Simulation summary

| Formula | Space group | Case | Method | Remark | Lattice thermal conductivity at 300 K (free paths limited by boundaries to 20 nm) [W/(m K)] | Lattice thermal conductivity at 300 K (free paths limited by boundaries to 100 nm) [W/(m K)] | Lattice thermal conductivity at 300 K (free paths limited by boundaries to 1000 nm) [W/(m K)] |
|---|---|---|---|---|---|---|---|
| zinc-blende AlAs | - | silicon at the aluminum position (Si_Al), charge +1, defect conc. 1E20 cm-3, w/o free-carrier scattering | HSE06 (partly with r2SCAN force constants) + T-matrix and Boltzmann transport | the same calculation in r2SCAN missed its lab check on dopants that give free carriers; the defect's scattering is probably a little low | 8.48 | 22.1 | 50.0 |
| zinc-blende GaAs | F-43m | copper at the gallium position (Cu_Ga), charge -2, defect conc. 1E20 cm-3, w/o free-carrier scattering | r2SCAN + T-matrix and Boltzmann transport | this method missed its lab check on dopants that give free carriers; the defect's scattering is probably a little low; the change in the bonds probably reaches beyond the atoms calculated | 6.28 | 13.6 | 25.2 |